rhombohedral Sb, substitutional Au dopant ($\mathrm{Au_{Sb}}$), 1-in-32 replacement; DFT (PBEsol); substitution energy E$_{sub}$ 0.44 eV
rhombohedral C$_3$NbTaW$_2$ [R3m, #160], substitutional N on the C site ($\mathrm{N_{C}}$) (site 3 of 3), 1-in-12 replacement; DFT (PBEsol); substitution energy E$_{sub}$ -0.82 eV
I$_2$Mg$_2$Se, substitutional S on the Se site ($\mathrm{S_{Se}}$) in a sheet, 1-in-7 replacement; r2SCAN meta-GGA; substitution energy E$_{sub}$ -0.20 eV
cubic ordered Mg$_{0.75}$Hg$_{0.25}$Te [P$\bar{4}$3m, #215], substitutional Se on the Te site ($\mathrm{Se_{Te}}$), 1-in-16 replacement; r2SCAN+SOC (remark: doubtful: it includes the strain energy of another functional's geometry); substitution energy E$_{sub}$ -0.57 eV